Calculated properties

Calculations on V(Ge)^{0} in CdIn2GeN4 in I-42m (pure-element reservoirs, 32-atom supercell) with PET-OMat-S (machine-learned potential) yield a defect formation enthalpy ΔHf of 8.68 eV.
Calculations on PdGaO2 (11-20) in R-3m (8.8 Å thick film) with vdW-DF3-opt2 yield a density of electronic states g(E) within roughly 0.2 eV on either side of the Fermi level of 0.285 states/eV per atom.
With HSE06 hybrid DFT, we obtain for Bi(Sn) in Ba3MnSn2O9 in P-3m1 (1 of 4 replaced) (remark: doubtful: it includes the strain energy of another functional's geometry) an energy of substitution of 2.71 eV.
With BEEF-vdW, we obtain for Zr6B2CS3 (100) in C2/m (22.5 Å thick film) (remark: doubtful: it includes the strain energy of another functional's geometry) an E_surf of 1.30 J/m^2.
With SevenNet-l3i5 (machine-learned potential), we obtain for V(La)^{0} in KLaSiSe4 in P21 (pure-element reservoirs, 28-atom supercell) a defect formation enthalpy ΔHf of 6.59 eV.
Calculations on Mn2FeCo in R3m with MEAM (force field) yield a lowest zone-center optical phonon frequency (negative if imaginary) of 76.58 1/cm.
With SOGGA, we obtain for a (110)-oriented film of CrMnIrSi (approximately 8 Å thick, with V on the outermost Cr sites) (remark: doubtful) a total magnetic moment per atom of 0.34 Bohr magnetons per atom.
Calculations on P substituting for C (next to 3 Mo and 3 Ti) in Ti5Mo3C2N2 in C2 (1 in 6) with PET-OMAD-S (machine-learned potential) yield an energy of substitution of 1.68 eV.